formula	space group	case	functional	remark	result
Ir (iridium)	Fm-3m	zinc replacing iridium at the intrinsic stacking fault on the (111) plane	RPBE on r²SCAN geometries	not checked against measurements	segregation energy (on the site nearest the fault plane, negative if bound) -0.288 eV
InP (indium phosphide)	F-43m	Si_P at the (111) CTB, rotational twin, charge state -1	r²SCAN (VASP)	not checked against measurements; uncertain by about 0.005 eV from the potential step across the fault	segregation energy (on the site nearest the fault plane, negative if bound, from the side of the polar fault on which the guest's energy is lower) 0.022 eV; segregation energy (on the lowest site near the fault, negative if bound, from the side of the polar fault on which the guest's energy is lower) 0.007 eV
Ru (ruthenium)	P63/mmc	Hf_Ru at the (0001) I2 stacking fault	RPBE on r²SCAN geometries	not checked against measurements	segregation energy (on the site nearest the fault plane, negative if bound) -0.535 eV
Al3Sc (scandium trialuminide)	Pm-3m	Hf_Al at the (111) APB, fault vector 1/2[1-10]	PBEsol on r²SCAN geometries	not checked against measurements	segregation energy (on the site nearest the fault plane, negative if bound) -0.334 eV; segregation energy (on the lowest site near the fault, negative if bound) -1.520 eV
Cu	Fm-3m	Os on Cu's site at the extrinsic stacking fault on (111)	PBEsol on r²SCAN geometries	not checked against measurements	segregation energy (on the site nearest the fault plane, negative if bound) 0.036 eV; segregation energy (on the lowest site near the fault, negative if bound) 0.015 eV
SiC (silicon carbide)	P63mc	Ge substituting for Si at the (0001) triple Shockley-type stacking fault, (5,3) in Zhdanov notation,, polytype 4H, Zhdanov numbers along the outward normal of the Si face, net charge 0	PBEsol on rescaled r²SCAN geometries (VASP)	not checked against measurements	segregation energy (on the site nearest the fault plane, negative if bound, from the bulk's hexagonal site) 0.019 eV; segregation energy (on the lowest site near the fault, negative if bound, from the bulk's hexagonal site) -0.001 eV
substitutional Si on the Co site 0.1 Å beneath the Co/Si-terminated (100) surface of CoSi	-	-	BEEF-vdW on rescaled rev-vdW-DF2 geometries	the same calculation in rev-vdW-DF2 missed its lab check on pure metals; run without spin, though it may be magnetic	segregation energy (from the like site 4.3 Å deep, negative if this site is favored) -1.95 eV
TiN (titanium nitride)	Fm-3m	Mn replacing Ti at the peak of the γ-surface path for a 1/2[1-10] displacement on (110)	PBEsol on r²SCAN geometries	not checked against measurements; this method finds another magnetic state	segregation energy (on the site nearest the fault plane, negative if bound) -0.778 eV
InAs (indium arsenide)	F-43m	Cd_In at the (110) APB, after in-plane rigid-body translation from the ideal configuration, in the -1 charge state	HSE06 on r²SCAN geometries	not checked against measurements	segregation energy (on the site nearest the fault plane, negative if bound) 0.167 eV; segregation energy (on the lowest site near the fault, negative if bound) -0.064 eV
Ge (germanium)	Fd-3m	B_Ge at the (111) CTB, net charge -1 e	PBEsol on rescaled r²SCAN geometries (VASP)	not checked against measurements	segregation energy (on the site nearest the fault plane, negative if bound) 0.066 eV; segregation energy (on the lowest site near the fault, negative if bound) 0.003 eV
Al substituting for one Ti atom 1.3 Å beneath the Si-terminated (021) surface of C49-TiSi2	-	axes a < c < b, Al relaxes off the site	RPBE on rescaled rev-vdW-DF2 geometries	the same calculation in rev-vdW-DF2 missed its lab check on pure metals; the real surface would probably be partly covered by its own adatoms; reference state: metastable, as a structure with a displaced host atom lies lower	segregation energy (from the like site 4.5 Å deep, negative if this site is favored) -1.14 eV
Ag (silver)	Fm-3m	Ta_Ag at the (111) CTB	RPBE on r²SCAN geometries	not checked against measurements	segregation energy (on the site nearest the fault plane, negative if bound) 0.049 eV; segregation energy (on the lowest site near the fault, negative if bound) 0.006 eV